First-principles data

Formula; Case; Method; Remark; Result
bare (110)-oriented tantalum surface; ordered monolayer of the alcohol C12H26O (R-OH → RO* + ½ H2, R = dodecyl), 4.35 molecules per nm², 1 per cell; r2SCAN+rVV10 on rev-vdW-DF2 geometries; not checked against measurements; "SAM formation energy per molecule vs the unfunctionalized surface and gas-phase precursor (negative if exothermic) -3.32 eV; bare-substrate work function 5.01 eV"
bare RuAl(110); ordered monolayer of the thiol C6H5F9S (R-SH → RS* + ½ H2, R = 1H,1H,2H,2H-perfluorohexyl), 2.28 molecules per nm², 2 per cell; rev-vdW-DF2; "not checked against measurements; r2SCAN+rVV10's magnetism here may be an artefact"; "SAM formation energy per molecule vs the unfunctionalized surface and gas-phase precursor (negative if exothermic) -2.52 eV; areal reaction energy ΔE/A (uncoated surface and gas as reference, ΔE < 0 favorable) -5.8 eV/nm²; bare-substrate work function 4.95 eV"
bare (100)-oriented copper surface; ordered monolayer of the thiol C6HF5S (R-SH → RS* + ½ H2, R = pentafluorophenyl), 3.16 molecules per nm², 2 per cell; BEEF-vdW on rev-vdW-DF2 geometries; "not checked against measurements; without the metal adatoms that real thiolates bind"; SAM formation energy per molecule vs the unfunctionalized surface and gas-phase precursor (negative if exothermic) -1.35 eV
uncoated wurtzite-phase ZnO (10-10); ordered monolayer of the thiol C6H5F9S (R-SH → RS* + H*, R = 1H,1H,2H,2H-perfluorohexyl, H* on a surface anion), 2.98 molecules per nm², 1 per cell; r2SCAN+rVV10 on rev-vdW-DF2 geometries; not checked against measurements; SAM formation energy per molecule vs the unfunctionalized surface and gas-phase precursor (negative if exothermic) -2.57 eV
bare (111)-oriented nickel surface; ordered monolayer of the phosphonic acid C11H25O4P (R-PO(OH)2 → RPO3H* + ½ H2, R = 11-hydroxyundecyl), 3.21 molecules per nm², 1 per cell; BEEF-vdW on rev-vdW-DF2 geometries; not checked against measurements; "SAM formation energy per molecule vs the unfunctionalized surface and gas-phase precursor (negative if exothermic) -1.81 eV; bare-substrate work function 5.28 eV"
clean monoclinic ZrO2(-111); ordered monolayer of the phosphonic acid C7H9O3P (R-PO(OH)2 → RPO3H* + H*, R = benzyl, H* on a surface anion), 4.51 molecules per nm², 2 per cell; r2SCAN+rVV10 on rev-vdW-DF2 geometries; "not checked against measurements; a proton has passed between the heads, so the equation gives their average form"; SAM formation energy per molecule vs the unfunctionalized surface and gas-phase precursor (negative if exothermic) -3.08 eV
bare GeO2(110) in the rutile structure; ordered monolayer of the thiol C18H38S (R-SH → RS* + H*, R = octadecyl, H* on a surface anion), 3.74 molecules per nm², 2 per cell; optB88-vdW on rev-vdW-DF2 geometries; "not checked against measurements; sensitive to the slab's thickness"; SAM formation energy per molecule vs the unfunctionalized surface and gas-phase precursor (negative if exothermic) -3.35 eV
pristine (10-10) face of GaN; ordered monolayer of the thiol C6HF5S (R-SH → RS* + H*, R = pentafluorophenyl, H* on a surface anion), 2.43 molecules per nm², 2 per cell; r2SCAN+rVV10 on rev-vdW-DF2 geometries; not checked against measurements; SAM formation energy per molecule vs the unfunctionalized surface and gas-phase precursor (negative if exothermic) -3.44 eV
bare Al(111); ordered monolayer of the alcohol C12H26O (R-OH → RO* + ½ H2, R = dodecyl), 3.63 molecules per nm², 1 per cell; r2SCAN+rVV10 on rev-vdW-DF2 geometries; "not checked against measurements; a thicker slab binds a little more weakly"; SAM formation energy per molecule vs the unfunctionalized surface and gas-phase precursor (negative if exothermic) -1.94 eV
bare (111)-oriented rhodium surface; ordered monolayer of the thiol C11H22S (R-SH → RS* + ½ H2, R = undec-10-enyl), 5.36 molecules per nm², 1 per cell; r2SCAN+rVV10 on rev-vdW-DF2 geometries; not checked against measurements; "SAM formation energy per molecule vs the unfunctionalized surface and gas-phase precursor (negative if exothermic) -2.79 eV; bare-substrate work function 5.25 eV"